DFT results

the electron-induced loss of a singly charged hydrogen cation from gas-phase InH2(OH2) leaving neutral InH(OH2) and 2 free electrons was studied in B2GP-PLYP-D3(BJ)//ωB97X-D3(BJ) (remark: not checked against measurements), where its 0 K thermochemical limit for the reaction equals 14.96 eV.
Within PBE0-D3(BJ)//ωB97X-D3(BJ), the gas-phase reaction e + TaF4(OH) → OH⁺ + TaF4 + 2e (remark: not checked against measurements) is found to have a 0 K thermochemical limit for the reaction of 17.85 eV.
the gas-phase dissociative ionization e⁻ + AsPhCl2 → AsPhCl⁺ + Cl + 2 e⁻ was studied in r2SCAN-D4//ωB97X-D3(BJ) (remark: not checked against measurements), where its 0 K thermochemical limit for the reaction equals 10.68 eV.
the gas-phase dissociative electron attachment e⁻ + GaCl3(NCMe) → GaCl2(NCMe)⁻ (as loosely held pieces) + Cl (NCMe: acetonitrile) was studied in B2GP-PLYP-D3(BJ)//ωB97X-D3(BJ) (remark: not checked against measurements), where its 0 K thermochemical limit for the reaction equals 1.49 eV.